Calculated properties

Crystal; Case; Theory; Remark; ICOHP(Cl-Si), mean for added Cl bonded to 1 Si [eV]; Mean ICOBI per Cl–Si bond, added Cl with 1 Si neighbors
4H-SiC(000-1) with one H on each top C atom, after adsorbing 1.0 HCl per nm²; in-plane supercell area: 0.98 nm2; r2SCAN+rVV10; "a rebuilt layer, which a real surface needn't reach; from a provisional projection; on the hexagonally stacked one of this polytype's two terraces"; -6.73; 0.79